Computed values

According to r²SCAN+rVV10, (1,3-cyclohexadiene)(p-cymene)ruthenium adsorbed on a full inhibitor layer of bis(dimethylamino)dimethylsilane (bound by SiMe2(NMe2)2 → SiC6H17N2* + ½ H2; 1.9 per nm²) on bare Ru(0001) (1.57 nm² cell) has a shortest hydrogen–nitrogen distance, from the molecule to an inhibitor of 2.56 Å, a z-position of the precursor Ru relative to the top heavy atom of the undisturbed layer of 1.9 Å and a total Bader charge of the adsorbed molecule of 0.00 e.